monoclinic HgIn4Te3 (space group P2/c, monoclinic), (010) surface plane, 8.7 Å thin film | PBEsol | surface energy: 0.35 J/m²
tetragonal Co2RhMgC (space group P4/mmm, tetragonal) | PBEsol+DMFT | largest lasting moment of a d shell in the paramagnet: 0.475 μB | largest instantaneous moment of a d shell: 1.460 μB
rhombohedral CoFe2Mn2 (space group R-3m, rhombohedral) | MACE-MPA-0 (machine-learned potential) | volume: 11.2 Å³ per atom
CoOsF6 (space group R-3), Au substituting for Co, 1 in 4 | PBEsol+U | calculated gap between filled and empty levels: 0.000 eV
LaNiAl (space group P21/c) | LDA | density of states within about 0.4 eV of the Fermi level: 0.612 states/eV per atom
trigonal Al9Ga12Ge2P19 (space group P3, trigonal), far configuration | r2SCAN (remark: doubtful) | interaction energy of the pair (negative for attraction): -0.127 eV
γ-titanium aluminide, iron at the aluminum position, with 25% iron | r²SCAN+rVV10 (remark: doubtful: the cells may be in different spin or electronic states, so their differences needn't come from the stated change) | density of states within about 0.4 eV of the Fermi level: 0.703 states/eV per atom
A15 IrV3 (space group Pm-3n, cubic), lead at the iridium position, with 12.5% lead | r2SCAN | lattice constant a: 4.786 Å | mean distance from the doped site to its 12 nearest neighbours: 2.765 Å | change in volume per atom: 1.890 %